DFT results

## LaTi2Al20 (Fd-3m, no. 227)
DFT-r2SCAN results
number of 5d electrons per lanthanum atom in filled states: 2.7
occupied La 5d band center relative to the Fermi level: -3.11 eV
number of 4f electrons per lanthanum atom in filled states: 0.3
occupied La 4f band center relative to the Fermi level: -0.93 eV
number of 3d electrons per titanium atom in filled states: 3.4
occupied Ti 3d band center relative to the Fermi level: -2.03 eV